Calculated properties

[r²SCAN+rVV10] BaCa₂Cl₆ in P3̄1m: theoretical density = 2.56 g cm⁻³, signed distance to the hull of all other phases (positive above) = 47 meV per atom, cohesive energy (E_coh) = 4.45 eV/atom
[DFT-r2SCAN] Ag2InGaTe2Se2 in C2: theoretical density = 5.76 g cm⁻³, signed distance to the hull of all other phases (positive above) = 24 meV per atom, cohesive energy (E_coh) = 3.00 eV/atom
[DFT-r2SCAN] C₄Nb₃Ta₂ in C2/m: theoretical density = 10.37 g cm⁻³, signed distance to the hull of all other phases (positive above) = 35 meV per atom, cohesive energy (E_coh) = 7.97 eV/atom, DOS(EF) = 0.28 per eV per atom
[DFT-r2SCAN] BCuF₅ in C2/c: theoretical density = 3.29 g cm⁻³, signed distance to the hull of all other phases (positive above) = -34 meV per atom, cohesive energy (E_coh) = 4.60 eV/atom
[BEEF-vdW] CaPd in Pm-3m: theoretical density = 5.34 g cm⁻³, DOS(EF) = 0.39 per eV per atom
[r²SCAN+rVV10] Ba₃I₈Rb₂ in C2/m: theoretical density = 3.65 g cm⁻³, signed distance to the hull of all other phases (positive above) = 98 meV per atom, cohesive energy (E_coh) = 3.43 eV/atom
[DFT-r2SCAN] C₃Sc₄ in I4̄3d: theoretical density = 3.84 g cm⁻³, signed distance to the hull of all other phases (positive above) = -47 meV per atom, cohesive energy (E_coh) = 6.20 eV/atom
[DFT-r2SCAN] HfN₆Ti₅ in C2/m: theoretical density = 7.01 g cm⁻³, signed distance to the hull of all other phases (positive above) = 20 meV per atom, cohesive energy (E_coh) = 6.79 eV/atom, DOS(EF) = 0.38 per eV per atom
[revTPSS] Pt2Au in P-3m1: theoretical density = 20.83 g cm⁻³, DOS(EF) = 1.21 per eV per atom
[rev-vdW-DF2] RbSnBr₃ (rubidium tin tribromide) in Pnma: theoretical density = 4.30 g cm⁻³
[DFT-r2SCAN] cubic zirconium(II) oxide, without spin polarization: theoretical density = 7.44 g cm⁻³, cohesive energy (E_coh) = 6.71 eV/atom, DOS(EF) = 0.447 per eV per atom
[DFT-r2SCAN] CuIn₃P₂Te₂ in Cmm2: theoretical density = 5.39 g cm⁻³, signed distance to the hull of all other phases (positive above) = 30 meV per atom, cohesive energy (E_coh) = 3.14 eV/atom
[DFT-r2SCAN] AlFe₆Ga₂ in C2/m: theoretical density = 7.39 g cm⁻³, signed distance to the hull of all other phases (positive above) = 35 meV per atom, cohesive energy (E_coh) = 4.26 eV/atom, DOS(EF) = 0.32 per eV per atom
[r²SCAN+U] MnO₈W₂Y in Pc: theoretical density = 7.30 g cm⁻³, signed distance to the hull of all other phases (positive above) = 29 meV per atom
[DFT (LDA)] MnSi₁₆Zr₁₅ in C2: theoretical density = 5.82 g cm⁻³, signed distance to the hull of all other phases (positive above) = 65 meV per atom, DOS(EF) = 0.30 per eV per atom
[DFT-r2SCAN] InNi₄U in F4̄3m: theoretical density = 11.36 g cm⁻³, signed distance to the hull of all other phases (positive above) = 1 meV per atom, cohesive energy (E_coh) = 4.65 eV/atom, DOS(EF) = 0.96 per eV per atom